Compound & System & Method & Remark & Result \\
\hline
reaction Cu(acac)2* → Cu(acac)* + acac* on Al-terminated θ-CuAl2(001) precovered with 10.9 O per nm² & 1.83 nm² cell, acac: acetylacetonate & rev-vdW-DF2 & this method missed its lab check on clean surfaces' barriers; the surface itself rearranges; a bond is so stretched that an adsorbate may be little more than its pieces; the layer rearranges into a higher form than its reference, and a lower one may exist; an adsorbed state may be short-lived; the layer has a lower arrangement that the search missed; counts from the reactant's rearranged layer; the top may be too high, as its layer is in a higher form than the reactant's; only an estimate, as no saddle converged; further bonds break past the saddle & activation energy of the reverse reaction from the separately adsorbed products 2.02 eV \\
alpha-quartz SiO2 & H at an interstitial site complexed with a Mg atom occupying a Si lattice site, charge 0, spin 1/2, about C1 symmetry, nucleus: O with 1 Si at 1.61 Å and 1 Mg at 1.89 Å, with the most spin & r2SCAN on HSE06 geometries & in a test radical the isotropic part was over 25% off the all-electron value & ¹⁷O isotropic hyperfine coupling constant -51.2 MHz; ¹⁷O anisotropic hfi parameter (A∥ − a)/2 -70.8 MHz \\
the gas-phase ion-pair formation e⁻ + PCl2(SMe) → PCl(SMe)⁺ + Cl⁻ + e⁻ & - & ωB97M-V//ωB97X-D3(BJ) & not checked against measurements & thermochemical threshold at 0 K 7.21 eV \\
one As atom in Rh(111) (substitutional site, top surface layer) & - & BEEF-vdW on rescaled rev-vdW-DF2 geometries & the same calculation in rev-vdW-DF2 missed its lab check on pure metals & substitution energy of As for Rh (As referenced to gas-phase AsH3 minus 3/2 H2, Rh to solid Rh) -2.07 eV; segregation energy E_seg with respect to the same type of site at a depth of 4.3 Å (negative if this site is favoured) -1.31 eV \\
amorphous InGaZnO4 (cooled at 270 K/ps) & O atom (neighbours Ga at 1.82 Å (which has 4 O), Zn at 1.92 Å (4 O), In at 2.06 Å (6 O); 2.37 Å from the defect) at interstitial H (charge 0; as H on metal; nearest metals Zn at 1.7 Å, Ga at 2.4 Å, Zn at 2.5 Å, Ga at 2.8 Å and In at 3.0 Å) & HSE06 on r2SCAN geometries & a learned potential made the glass; the structure isn't a minimum in HSE06; this form is never the stable one in HSE06 & isotropic hyperfine interaction constant of the ¹⁷O nucleus -28.7 MHz; ¹⁷O hyperfine principal value (smallest in magnitude) -2.5 MHz; oxygen-17 principal hyperfine parameter A of intermediate magnitude -2.6 MHz; largest-magnitude principal component of the oxygen-17 hyperfine interaction -81.2 MHz \\
a-InGaZnO (In:Ga:Zn = 1:1:2) & Ga atom (with a share of the trapped electrons; neighbours O at 1.86, 1.92 and 1.96 Å; nearest metal Zn at 2.57 Å; 1.54 Å from the defect) at an O vacancy (charge 0; the missing O was bonded to 1 Ga and 2 Zn; nearest metals Ga at 1.5 Å, Zn at 1.6 Å, Zn at 2.0 Å, Zn at 3.5 Å and Zn at 3.6 Å) & LAK on r2SCAN geometries & such values missed their lab check; a learned potential made the glass & C_Q (e²qQ/h) of ⁷¹Ga -21.5 MHz; EFG asymmetry parameter η 0.48 \\
W(NtBu)2(NMe2)2 adsorbed on bare C54-TiSi2(001) & adsorbed without dissociation, 0.64/nm² & r2SCAN+rVV10 & partly dissociated, with a bond stretched by over 18%; the thin slab distorts; the surface is metastable, as it has a lower form; a bond of the surface opens & adsorbate net charge from Bader analysis -0.97 e; change in work function on adsorption (ΔΦ) -0.31 eV \\
a-InGaZnO (In:Ga:Zn = 4:2:3) & Zn atom (neighbours O at 1.90, 2.00, 2.02 and 2.05 Å; nearest metal Zn at 2.91 Å; 2.43 Å from the defect) at interstitial H (charge +1; as a hydroxyl; nearest metals Zn at 2.3 Å, Zn at 2.4 Å, Zn at 2.8 Å, In at 2.9 Å and Zn at 2.9 Å) & LAK on r2SCAN geometries & such values missed their lab check; a learned potential made the glass & ⁶⁷Zn quadrupolar coupling constant C_Q 21.2 MHz; EFG asymmetry parameter η 0.54 \\